Calculated properties

| Crystal | Symmetry | Case | Method | Result |
|---|---|---|---|---|
| rutile IrO2 | - | - | r2SCAN+rVV10 | density of states within about 0.4 eV of the Fermi level 0.458 states/eV per atom |
| InAlPSb | Cc | (010) facet, 8.5 Å film | TASK | ionization energy 5.3 eV |
| CaTaNO2 | I4/mcm | (100) facet, 10.9 Å film | SOGGA | electron affinity 3.2 eV |
| barium scandium arsenide (BaScAs) | P4/nmm | (101) facet, 4.0 Å film | r2SCAN | work function 3.1 eV |